SiCl2F2 adsorbed on the TiSi2 (131) facet terminated by silicon and titanium (C54 structure, a axis shortest, c axis longest) | rev-vdW-DF2 | zero-point energy change on adsorption (ΔZPE) 0.02 eV | net charge of the adsorbed species by Bader analysis -0.06 e | work function change upon adsorption at one adsorbate per 1.11 nm² -0.36 eV | highest adsorbate normal-mode frequency (harmonic approximation) 923 cm⁻¹
SiBr2Cl2 on Si-terminated hexagonal MoSi2(10-11) | rev-vdW-DF2 | zero-point energy change on adsorption (ΔZPE) 0.02 eV | net charge of the adsorbed species by Bader analysis -0.03 e | work function change upon adsorption at one adsorbate per 1.07 nm² -0.14 eV | highest adsorbate normal-mode frequency (harmonic approximation) 582 cm⁻¹
SiCl3CH3 adsorbed on δ-Ni2Si(100) (b < a < c setting) with Ni termination | rev-vdW-DF2 | zero-point energy change on adsorption (ΔZPE) 0.01 eV | net charge of the adsorbed species by Bader analysis 0.01 e | work function change upon adsorption at one adsorbate per 1.05 nm² -0.69 eV | highest adsorbate normal-mode frequency (harmonic approximation) 3031 cm⁻¹
chd adsorbed on Mo/N-terminated β-Mo2N(001), chd: 1,3-cyclohexadiene | rev-vdW-DF2 | zero-point energy change on adsorption (ΔZPE) -0.04 eV | net charge of the adsorbed species by Bader analysis -0.88 e | work function change upon adsorption at one adsorbate per 1.08 nm² -0.32 eV | highest adsorbate normal-mode frequency (harmonic approximation) 3033 cm⁻¹
Zn(C2H5)(acac) adsorbed on Cu(111), acac: acetylacetonate | rev-vdW-DF2 | zero-point energy change on adsorption (ΔZPE) -0.03 eV | net charge of the adsorbed species by Bader analysis -0.09 e | work function change upon adsorption at one adsorbate per 1.41 nm² -0.57 eV | highest adsorbate normal-mode frequency (harmonic approximation) 3062 cm⁻¹
CH3CH(CH3)NCHCHNC(CH2)CH3 adsorbed on Al/Ni-terminated NiAl(110) | rev-vdW-DF2 | zero-point energy change on adsorption (ΔZPE) -0.01 eV | net charge of the adsorbed species by Bader analysis -1.72 e | work function change upon adsorption at one adsorbate per 1.64 nm² -0.83 eV | highest adsorbate normal-mode frequency (harmonic approximation) 3034 cm⁻¹
Pt(PF3)4 adsorbed on Si-terminated PtSi(011) (axes b < a < c) | rev-vdW-DF2 | zero-point energy change on adsorption (ΔZPE) 0.01 eV | net charge of the adsorbed species by Bader analysis -0.09 e | work function change upon adsorption at one adsorbate per 1.58 nm² -0.05 eV | highest adsorbate normal-mode frequency (harmonic approximation) 887 cm⁻¹
cyclo[CH2CH2CH2CH2CH2CH2CH2CH2]/IrSi(011), Si-terminated (axes b < a < c) | rev-vdW-DF2 | zero-point energy change on adsorption (ΔZPE) -0.02 eV | net charge of the adsorbed species by Bader analysis -0.03 e | work function change upon adsorption at one adsorbate per 1.57 nm² -0.25 eV | highest adsorbate normal-mode frequency (harmonic approximation) 2972 cm⁻¹
BBr3 adsorbed on Mo(111) | rev-vdW-DF2 (remark: some starts fell apart, so it may be short-lived) | zero-point energy change on adsorption (ΔZPE) -0.03 eV | net charge of the adsorbed species by Bader analysis -0.97 e | work function change upon adsorption at one adsorbate per 1.2 nm² 0.08 eV | highest adsorbate normal-mode frequency (harmonic approximation) 450 cm⁻¹
HF adsorbed on Al-terminated γ-TiAl(110) | rev-vdW-DF2 (remark: some starts fell apart, so it may be short-lived) | zero-point energy change on adsorption (ΔZPE) 0.02 eV | net charge of the adsorbed species by Bader analysis -0.12 e | work function change upon adsorption at one adsorbate per 1.37 nm² 0.40 eV | highest adsorbate normal-mode frequency (harmonic approximation) 3505 cm⁻¹
CH3NC(CH3)NCH2 adsorbate on the Al/Rh-terminated RhAl(110) facet | rev-vdW-DF2 | zero-point energy change on adsorption (ΔZPE) 0.06 eV | net charge of the adsorbed species by Bader analysis -1.01 e | work function change upon adsorption at one adsorbate per 1.01 nm² -1.26 eV | highest adsorbate normal-mode frequency (harmonic approximation) 3067 cm⁻¹
C6H6 adsorbed on Si-terminated t-WSi2(112) | rev-vdW-DF2 | zero-point energy change on adsorption (ΔZPE) 0 eV | net charge of the adsorbed species by Bader analysis -1.01 e | work function change upon adsorption at one adsorbate per 1.24 nm² -0.36 eV | highest adsorbate normal-mode frequency (harmonic approximation) 3083 cm⁻¹
NiCl2 adspecies on the Si termination of NiSi2(111) | rev-vdW-DF2 | zero-point energy change on adsorption (ΔZPE) 0.01 eV | net charge of the adsorbed species by Bader analysis -1.03 e | work function change upon adsorption at one adsorbate per 1.15 nm² 0.31 eV | highest adsorbate normal-mode frequency (harmonic approximation) 256 cm⁻¹
O2 on Si-terminated MnP-type RhSi(011), axes b < a < c | rev-vdW-DF2 | zero-point energy change on adsorption (ΔZPE) 0.03 eV | net charge of the adsorbed species by Bader analysis -1.63 e | work function change upon adsorption at one adsorbate per 1.58 nm² 0.48 eV | highest adsorbate normal-mode frequency (harmonic approximation) 576 cm⁻¹
CH3CH2CH2CH3 adspecies on the Al termination of Al3Ti(110) | rev-vdW-DF2 | zero-point energy change on adsorption (ΔZPE) 0 eV | net charge of the adsorbed species by Bader analysis -0.08 e | work function change upon adsorption at one adsorbate per 1.4 nm² -0.10 eV | highest adsorbate normal-mode frequency (harmonic approximation) 2998 cm⁻¹
CO adsorbed on the Ru(10-11) surface | rev-vdW-DF2 | zero-point energy change on adsorption (ΔZPE) 0.04 eV | net charge of the adsorbed species by Bader analysis -0.57 e | work function change upon adsorption at one adsorbate per 0.93 nm² 0.36 eV | highest adsorbate normal-mode frequency (harmonic approximation) 1580 cm⁻¹
CH3CH2I adsorbed on the Rh(111) surface | rev-vdW-DF2 | zero-point energy change on adsorption (ΔZPE) -0.02 eV | net charge of the adsorbed species by Bader analysis 0.24 e | work function change upon adsorption at one adsorbate per 1.01 nm² -1.10 eV | highest adsorbate normal-mode frequency (harmonic approximation) 3037 cm⁻¹
Si2Cl6 adsorbate on the Ni/Si-terminated NiSi(111) facet | rev-vdW-DF2 | zero-point energy change on adsorption (ΔZPE) 0.02 eV | net charge of the adsorbed species by Bader analysis -0.07 e | work function change upon adsorption at one adsorbate per 1.16 nm² -0.15 eV | highest adsorbate normal-mode frequency (harmonic approximation) 583 cm⁻¹
H2O adspecies on the Si termination of Mo5Si3(110) | rev-vdW-DF2 | zero-point energy change on adsorption (ΔZPE) 0.07 eV | net charge of the adsorbed species by Bader analysis -0.02 e | work function change upon adsorption at one adsorbate per 1.01 nm² -0.43 eV | highest adsorbate normal-mode frequency (harmonic approximation) 3575 cm⁻¹
TaF5* on the N-terminated ε-TaN(10-11) surface | rev-vdW-DF2 (remark: some starts fell apart, so it may be short-lived) | zero-point energy change on adsorption (ΔZPE) 0.03 eV | net charge of the adsorbed species by Bader analysis -0.95 e | work function change upon adsorption at one adsorbate per 1.12 nm² 1.13 eV | highest adsorbate normal-mode frequency (harmonic approximation) 626 cm⁻¹
C2H2 adspecies on the Si termination of Mo3Si(110) | rev-vdW-DF2 | zero-point energy change on adsorption (ΔZPE) 0.08 eV | net charge of the adsorbed species by Bader analysis -1.30 e | work function change upon adsorption at one adsorbate per 1.35 nm² -0.16 eV | highest adsorbate normal-mode frequency (harmonic approximation) 3017 cm⁻¹
c-C(CH2)CHCHCHCH/Ir(111) | rev-vdW-DF2 | zero-point energy change on adsorption (ΔZPE) 0.04 eV | net charge of the adsorbed species by Bader analysis -0.15 e | work function change upon adsorption at one adsorbate per 1.03 nm² -1.18 eV | highest adsorbate normal-mode frequency (harmonic approximation) 3100 cm⁻¹
AlI adspecies on the Al termination of Al3Ta(110) | rev-vdW-DF2 (remark: the surface itself rearranges; some starts fell apart, so it may be short-lived) | zero-point energy change on adsorption (ΔZPE) 0.04 eV | work function change upon adsorption at one adsorbate per 1.4 nm² 0.17 eV | highest adsorbate normal-mode frequency (harmonic approximation) 349 cm⁻¹
Si-terminated TiSi(210) slab with SiH3Br adsorbed (bulk axes b < c < a) | rev-vdW-DF2 | zero-point energy change on adsorption (ΔZPE) 0 eV | net charge of the adsorbed species by Bader analysis -0.72 e | work function change upon adsorption at one adsorbate per 0.97 nm² 0.17 eV | highest adsorbate normal-mode frequency (harmonic approximation) 2150 cm⁻¹
NbBr3 adspecies on the Si termination of NbSi2(10-12) | rev-vdW-DF2 (remark: the surface itself rearranges) | zero-point energy change on adsorption (ΔZPE) 0.03 eV | net charge of the adsorbed species by Bader analysis -0.28 e | work function change upon adsorption at one adsorbate per 1.53 nm² 0.26 eV | highest adsorbate normal-mode frequency (harmonic approximation) 258 cm⁻¹
C2H6 adsorbed on Co/Si-terminated CoSi(100) | rev-vdW-DF2 | zero-point energy change on adsorption (ΔZPE) 0 eV | net charge of the adsorbed species by Bader analysis 0.00 e | work function change upon adsorption at one adsorbate per 1.17 nm² -0.32 eV | highest adsorbate normal-mode frequency (harmonic approximation) 3028 cm⁻¹
HCHO adsorbed on Si-terminated CoSi2(111) | rev-vdW-DF2 | zero-point energy change on adsorption (ΔZPE) 0.1 eV | net charge of the adsorbed species by Bader analysis -1.29 e | work function change upon adsorption at one adsorbate per 1.12 nm² -0.33 eV | highest adsorbate normal-mode frequency (harmonic approximation) 3006 cm⁻¹
NO adsorbed on Si-terminated ZrSi2(021) (axes c < a < b) | rev-vdW-DF2 (remark: the surface itself rearranges) | zero-point energy change on adsorption (ΔZPE) 0.04 eV | net charge of the adsorbed species by Bader analysis -2.16 e | work function change upon adsorption at one adsorbate per 0.92 nm² -0.14 eV | highest adsorbate normal-mode frequency (harmonic approximation) 633 cm⁻¹